{"compound": "trigonal ordered ZrS0.5Se1.25Te0.25", "space_group": "P3m1", "system": "O_S center (site 1 of 2), 1 in every 6 substituted", "method": "N12", "remark": "doubtful", "density of states within about 0.4 eV of the Fermi level [states/eV per atom]": 0.203}
{"compound": "Ti2ZnN MAX phase", "method": "HSEsol", "density of states within about 0.4 eV of the Fermi level [states/eV per atom]": 0.346}